First-principles data

formula  symmetry  case  method  mean outward shift of the defect site's first shell of neighbours [Å]  largest shift of a host atom [Å]
Mg3Cd3S4Te2  Pm  neutral S vacancy (next to 3 Cd and 1 Mg), 24-atom cell  r2SCAN  -0.163  0.712
orthorhombic intermetallic Ba$_{5}$Rh$_{2}$Au  Fmmm  neutral Rh vacancy (site 2 of 2), periodic cell with 32 atoms  r2SCAN  0.109  0.173
tetragonal intermetallic Ni$_{4}$Cu$_{3}$  I4/mmm  neutral Cu vacancy (next to 8 Cu and 4 Ni), periodic cell with 35 atoms  r2SCAN  -0.031  0.041
orthorhombic Sn$_{3}$Si$_{4}$Ge$_{7}$  Imm2  neutral Sn vacancy (site 3 of 3), periodic cell with 28 atoms  r2SCAN  -0.183  0.330
rhombohedral yttrium tungsten nitride (YWN$_{3}$)  R3c  neutral Y-on-W antisite, periodic cell with 40 atoms  r2SCAN  0.298  0.382
trigonal barium strontium sulfide (BaSr$_{2}$S$_{3}$)  P$\bar{3}$m1  neutral Sr vacancy, periodic cell with 24 atoms  r2SCAN  0.146  0.163
HfTi4NbN6  P4mm  neutral Nb-on-Ti antisite (site 1 of 4), 48-atom cell  r2SCAN  0.047  0.111
triclinic Sn$_{8}$Si$_{7}$C  P1  neutral Si vacancy (site 3 of 7), periodic cell with 32 atoms  r2SCAN  -0.389  0.691
Hf8Al2C3N3  P-3m1  neutral N-on-C antisite (site 1 of 2), 48-atom cell  r2SCAN  0.003  0.028
trigonal zirconium tantalum platinum selenide (ZrTa$_{2}$Pt$_{2}$Se$_{10}$)  P3m1  neutral Pt vacancy (site 1 of 2), periodic cell with 45 atoms  r2SCAN+D3(BJ)  -0.186  0.624
tetragonal intermetallic W$_{2}$Ir$_{9}$Pt  P4/mmm  neutral Ir-on-Pt antisite, periodic cell with 48 atoms  r2SCAN  -0.021  0.027
triclinic Hf$_{4}$S$_{3}$Se$_{3}$Te$_{2}$  P1  neutral S vacancy (site 3 of 3), periodic cell with 24 atoms  r2SCAN+D3(BJ)  0.041  0.077
trigonal hafnium tantalum selenide (Hf$_{3}$TaSe$_{8}$)  P$\bar{3}$m1  neutral Ta-on-Hf antisite (site 2 of 2), periodic cell with 36 atoms  r2SCAN+D3(BJ)  -0.042  0.047
monoclinic In$_{4}$Ga$_{2}$P$_{5}$As  Pm  neutral Ga vacancy (next to 4 P), periodic cell with 24 atoms  r2SCAN  -0.042  0.300
ScZrP2  R-3m  neutral Sc vacancy, 52-atom cell  r2SCAN  -0.004  0.036
rhombohedral Y$_{8}$SiAs$_{4}$S$_{3}$  R$\bar{3}$m  neutral As-on-S antisite, periodic cell with 32 atoms  r2SCAN  -0.001  0.021